TiN(111) capped by 1 ML O in the next-layer N positions, with one in three O bearing H, reaction Ru(C6H6)(chd) → Ru(C6H6)* + chd (Ru(C6H6)(chd) = (benzene)(1,3-cyclohexadiene)ruthenium), 0.93 nm² supercell by RPBE//r²SCAN+rVV10 (remark: r2SCAN+rVV10 missed its lab check on barriers; crowded by its periodic images; its electronic state is in doubt) → activation barrier from the adsorbed state 3.32 eV, ETS relative to the separated reactants 3.50 eV
a-SiO₂ (4.1 OH/nm²), reaction O-H* + Ir(MeCp)(chd) → O-Ir(chd)* + MeCpH (Ir(MeCp)(chd) = (1,3-cyclohexadiene)(methylcyclopentadienyl)iridium) at a full inhibitor layer of (dimethylamino)trimethylsilane (bound by SiMe3(NMe2) + H* → SiC3H9* + C2H7N; 2.8 per nm²), 1.45 nm² surface unit cell, gas-phase pressure of 10 Pa by transition-state theory on HSE06-D3(BJ)//r²SCAN+rVV10 (remark: not checked against measurements; from a constrained structure, not a true saddle; one patch of a glass that a learned potential made; the slab has a lower form; with estimated vibrations) → Arrhenius activation energy of the reaction from the adsorbed state at 250 °C 4.14 eV, decadic logarithm of the rate coefficient in s⁻¹ for reaction out of the adsorbed state at 250 °C -26.3, log10 of the reaction probability per impingement at T = 250 °C -39.1